We ran PBE0@PBE on Ag2TaNbO6 (No. 146) and found that its calculated lowest direct bandgap is 4.751 eV.
We ran LDA (VWN) on bcc In and found that its mean density of states in a window of roughly ±0.4 eV centred on E_F is 0.476 states/eV per atom.
When Ge3Si7 (Imm2) (+3% biaxial strain in the (001) plane) is calculated with DFT-PBE, the strain energy is 17.27 meV atom⁻¹ and the mean in-plane stress σ_∥ (positive = tensile) is 4.142 GPa.
We ran DFT-PBEsol on BaPbZr2O6 (No. 25) (-1% uniaxial strain along [010]) and found that its maximum first-shell bond length around barium is 3.128 angstrom and its mean lateral strain ε_lat is 0.257 %.
We ran PET-OMat-S (machine-learned potential) on TaNbAsP (No. 44) (+3% biaxial strain in the (010) plane) and found that its strain energy is 23.44 meV atom⁻¹ and its mean in-plane stress σ_∥ (positive = tensile) is 7.215 GPa.
When CuPt-ordered In2PAs (No. 160) is calculated with PBE+D3(BJ), the calculated energy gap is 0.0 eV.
We ran PET-OMat-S (machine-learned potential) on SnSi5C6 (P3m1) (at 4.5 GPa) and found that its V/N is 11 Å³ per atom.
We ran DFT-r2SCAN on Pb2STe (P4/nmm) (at 3 GPa) and found that its cell parameter a is 4.372 angstrom, its lattice parameter c is 12.24 angstrom, its density is 8.145 g cm⁻³ and its average nearest-neighbor distance is 2.947 angstrom.